Within HISS, an ordered Si0.5Ge0.5(001) slab in #91 (4.2 Å layer with hydrogen surface passivation) is found to have a theoretical minimum vertical band gap of 3.661 eV.
A Br atom occupying a S lattice site (site 5 of 5) in ordered Cd0.5Zn0.5S0.625Te0.375 in #156 (substitution level 1/15) was studied in DFT (LDA) (remark: doubtful), where its total spin magnetic moment of the cell equals 0.079 Bohr magnetons and its highest spin moment of any atom equals 0.007 Bohr magnetons.
A Pd atom occupying an Ag lattice site (site 3 of 4) in Co3Ag2 in #156 (doped with 25% palladium) was studied in DFT-PBEsol, where its lattice parameter along the a axis equals 2.636 Å, its cell length c equals 21.32 Å, its mean distance between the dopant and its 12 nearest neighbours equals 2.679 Å and its relative variation of the volume per atom equals -1.647 %.
A (11-20) film of Ga3AlPSb3 (about 8 Å thick (on the ordered crystal's own axes)) was studied in BEEF-vdW, where its ionisation energy equals 5.09 eV.
FeSi-type RuSi in P213 was studied in DFT-PBEsol (remark: doubtful: the gap is so narrow that the bands may be inverted), where its conduction-band effective mass equals 0.93 m_e.
Au3Ag2In in #187 was studied in DFT (r2SCAN), where its volume per atom equals 18.3 Å^3/atom.
A two-dimensional structure of Hf3Se2 in #139 (thickness 1 layer) was studied in r²SCAN+D3(BJ), where its heat of formation equals -1.00 eV per atom.
Within DFT (r2SCAN), a neutral H interstitial in YMnPt6 in P4/mmm (32-atom cell, from the pure elements) (remark: doubtful: it includes the strain energy of another functional's geometry) is found to have an E_form of 0.27 eV.
A (110) film of HfTiMnRh (about 9 Å thick, with Co for the outermost Mn) was studied in DFT (r2SCAN) (remark: doubtful: a missing or small moment may come from starting with too little spin, or none), where its electronic density of states near the Fermi level (within about 0.2 eV) equals 0.391 states/eV per atom.
Within hybrid DFT (HSE06), La2PdSi3 in #69 is found to have an electronic density of states near the Fermi level (within about 0.4 eV) of 0.388 states/eV per atom.
Within DFT-PBEsol, Al7SiP6As2 in #1 (short dopant–dopant distance) (remark: doubtful: the reference from which the result counts may be unsound) is found to have an energy of the pair relative to the two isolated defects of 0.080 eV.
Within r²SCAN+rVV10, a neutral Pb vacancy defect in Zr5Pb3As in #193 (36-atom supercell, referenced to the pure elements) is found to have an E_form of 3.68 eV.